Task: estimate the PBEsol result for the band of the C-C stretch of CH3 bonded to C (the 3rd highest in wavenumber of 3 such; 2 modes per cell) at the reacting site after the step Si-H* + Mo(NtBu)2(NMe2)2 → Si-Mo(NtBu)2(NMe2)* + HNMe2 on Si(100)-(2×1) with the dangling bond of each dimer atom saturated by H (A_cell = 1.2 nm²) (remark: the product may have lower forms).
Answer: intensity-weighted average harmonic wavenumber 805 cm-1

Q: What does rev-vdW-DF2 give for the band of the torsion of OH bonded to Mo (one mode per cell) at the reacting site before the step O-MoCl3(OH)* + H2O → O-MoCl2(OH)2* + HCl (earlier: MoCl5 binds at O-H and loses Cl as HCl, then H2O replaces the grafted group's Cl with OH, releasing HCl) on α-cristobalite SiO2(101) surface with 4.9 single silanol groups per nm² (A_cell = 1.6 nm²) (remark: such values missed their lab check in r2SCAN+rVV10; less sure, as it couples to atoms that were held)?
A: The harmonic frequency is 770 cm-1.

Q: What does rev-vdW-DF2 give for the band of the torsion of CH3 bonded to C (the higher in wavenumber of 2 such; one mode per cell) at the reacting site after the step SiH3(NiPr2) → SiH3* + NiPr2* on clean Ru(0001) (A_cell = 1.0 nm²) (remark: such values missed their lab check in r2SCAN+rVV10; the product may have lower forms)?
A: The harmonic frequency is 342 cm-1.

Task: estimate the r2SCAN+rVV10 result for the band of the umbrella of CH3 bonded to N (mixed with the antisymmetric deformation of CH3 bonded to Si; 2 modes per cell) at the reacting site before the step SiMe3* → SiMe2* + Me* (earlier: SiMe3(NMe2) dissociates at its bond to NMe2) on clean Ir(111) (A_cell = 1.0 nm²) (remark: such values missed their lab check in r2SCAN+rVV10).
Answer: intensity-weighted average harmonic wavenumber 1437 cm-1 and harmonic wavenumber after deuteration (H → D) 1107 cm-1